Calculated properties

orthorhombic ordered Ga0.8Al0.2P (space group Imm2, no. 44), (100)-oriented surface, 5.8 Å thick / r²SCAN / ionization potential (IP) 5.7 eV